Simulation summary

Formula; Symmetry; System; Theory; Result
cubic diamond (carbon); -; substitutional magnesium dopant adjacent to a substitutional oxygen dopant, charge state +2, S = 1, approximately C_3v symmetry; PBEsol on HSE06 geometries; "total spin population on the C atoms 1.87 electrons; total spin population on the Mg atoms 0.12 electrons; total spin population on the O atoms 0.00 electrons"
4H-silicon carbide; P63mc, no. 186; chlorine dopant on a carbon site adjacent to a titanium dopant on a silicon site, 4H polytype, q = -1, S = 1, C(k)–Si(k) pair, ≈Cs point group; DD-PBE0 on HSE06 geometries; "total spin population on the C atoms 0.32 electrons; total spin population on the Cl atoms 0.08 electrons; total spin population on the Si atoms 0.39 electrons; total spin population on the Ti atoms 1.22 electrons"